Pt(111) on β-gallia-type Ga₂O₃(100) by r2SCAN+rVV10 -> spacing 2.43 Å
TiN(001) on rock salt-type TaN(110) by r2SCAN+rVV10 -> spacing 2.03 Å
Tl(0001) on La₂O₃(0001) by r2SCAN+rVV10 -> spacing 2.86 Å
Pt(111) on MgO(110) (rock salt structure) by r2SCAN+rVV10 -> spacing 2.21 Å
Cd(0001) on ZrSiO₄(101) by r2SCAN+rVV10 -> spacing 2.52 Å
Cu3Au(111) on Nb2O5(100) (B-type pentoxide structure) by r2SCAN+rVV10 -> spacing 2.13 Å
W(110) on LiTaO₃(11−20) by r2SCAN+rVV10 -> spacing 1.43 Å
Ni(111) on Zr-terminated SrZrO₃(101) by r2SCAN+rVV10 -> spacing 2.09 Å
Cu(001) on Hf-ended SrHfO3(101) (orthorhombic perovskite structure) by r2SCAN+rVV10 -> spacing 2.13 Å
Cr(110) on LiTaO₃(11−20) by r2SCAN+rVV10 -> spacing 1.36 Å
Rh(111) on LaAlO3(11−20) (rhombohedral perovskite structure) by r2SCAN+rVV10 -> spacing 1.96 Å
CuAu(101) on TeO₂(100) by r2SCAN+rVV10 -> spacing 2.52 Å
Tl(0001) on MgTiO₃(10−14) by r2SCAN+rVV10 -> spacing 2.23 Å
Os(0001) on CaF₂(110) by r2SCAN+rVV10 -> spacing 2.22 Å
Au(111) on HfSiO₄(100) by r2SCAN+rVV10 -> spacing 2.23 Å
Pb(001) on baddeleyite-type ZrO₂(001) by r2SCAN+rVV10 -> spacing 2.39 Å
CuAu(101) on LiGaO₂(100) by r2SCAN+rVV10 -> spacing 2.11 Å
Nb(110) on TiO2-terminated BaTiO₃(001) by r2SCAN+rVV10 -> spacing 1.81 Å
Pd(111) on NaTaO₃(001) by r2SCAN+rVV10 -> spacing 1.97 Å
Sr(111) on LaScO₃(001) by r2SCAN+rVV10 -> spacing 1.89 Å
K(110) on KTaO₃(110) by r2SCAN+rVV10 -> spacing 1.34 Å
Ni(001) on Sr-terminated SrZrO₃(101) by r2SCAN+rVV10 -> spacing 2.38 Å
Sn(100) on SnO₂(110) by r2SCAN+rVV10 -> spacing 2.03 Å
Cu(111) on Ta₂O₅(110) by r2SCAN+rVV10 -> spacing 2.04 Å
CoAl(110) on TiO2-terminated SrTiO₃(001) by r2SCAN+rVV10 -> spacing 1.88 Å
Cu(111) on BaO-terminated BaSnO₃(001) by r2SCAN+rVV10 -> spacing 2.50 Å
Ga(010) on Ta₂O₅(111) by r2SCAN+rVV10 -> spacing 1.73 Å
Ir(111) on CaZrO₃(001) by r2SCAN+rVV10 -> spacing 2.00 Å
Cu(111) on corundum-type Ga₂O₃(0001) by r2SCAN+rVV10 -> spacing 1.89 Å
Pd(111) on InTaO₄(010) by r2SCAN+rVV10 -> spacing 2.05 Å
Pd(111) on PbWO₄(101) by r2SCAN+rVV10 -> spacing 2.14 Å
Ni(111) on anatase-type TiO₂(101) by r2SCAN+rVV10 -> spacing 1.62 Å